Calculations on the reaction of the HF2⁻ anion with GeH2(OH)–SiH3 (model compound for SiGe) that cleaves the Ge–Si linkage in water (3 additional explicit H₂O, etchant at 1 mol L⁻¹, alternative pathway (associative) rather than the lowest found) with ωB97M-V/SMD//B3LYP-D4 (remark: this method missed its lab check; ωB97M-V's barriers for Ge and SiGe are far above those from measured etch rates) yield a Gibbs energy barrier at 25 °C (largest rise from the reactants or any minimum reached first) of 147.0 kJ/mol.

Calculations on the aqueous cleavage of the Si-H bond of Si(SiH3)3-H (a cluster model of silicon) by HF with acetic acid (explicit solvation by 3 extra waters, 1 molar etchant in preassociated form, direct channel, not via an adduct) with ωB97M-V/C-PCM//B3LYP-D4 (remark: this method missed its lab check) yield a Gibbs energy barrier at 25 °C (largest rise from the reactants or any minimum reached first) of 99.5 kJ/mol and a log10 of the Eyring rate per bond in s⁻¹ (25 °C, 1 mol/L of preassociated etchant) of -4.6.